CHGNet 0.3.0 (machine-learned potential) predicts that PbCsO$_{6}$I (P312, no. 149) (at p = 5 GPa) has a volume of 17.7 Å³ per atom.
LDA gives TeSe$_{2}$ (C2/m, no. 12) (biaxially strained by -3% in the (100) plane) a volume of 30.0 Å³ per atom.